{"formula": "Y2ScFe9", "sg": "R-3m", "xc": "GGA-PBEsol", "formation energy [eV per atom]": -0.08}
{"formula": "W3Se4STe", "sg": "Cm", "case": "at 1 GPa", "xc": "rev-vdW-DF2", "volume [Å^3/atom]": 20.6}
{"formula": "scheelite-type yttrium vanadate", "case": "uniaxial strain ε = -1.5% along [001]", "experiment": "unstrained YVO4 (I41/amd): band gap 3.8 eV", "xc": "TM", "calculated bandgap [eV]": 3.04}
{"formula": "Ti3Cu4", "sg": "I4/mmm", "case": "+0.75% uniaxial strain along [110]", "xc": "PET-OMat-S (machine-learned potential)", "strain energy [meV/atom]": 0.437, "σ (uniaxial, tension positive) [GPa]": 1.401}